Calculated properties

[MACE-MPA-0 (machine-learned potential)] WNiSb2 (#194): bulk modulus = 118 GPa